Calculated properties

1. monoclinic Mg2Cd2Hg2TeS5 (space group C2, monoclinic), ε_[010] = -1.5%, uniaxial: EV93 calculated energy band gap 1.34 eV
2. rhombohedral ScVO3 (space group R3c, rhombohedral): r²SCAN+D3(BJ)-ATM calculated energy band gap 0.00 eV
3. rhombohedral CsInO2 (space group R-3m, rhombohedral), in the RbInO2 lattice: DFT-LDA calculated energy band gap 2.43 eV
4. CsIn4Br5 (space group I4/m): HISS+SOC calculated energy band gap 2.78 eV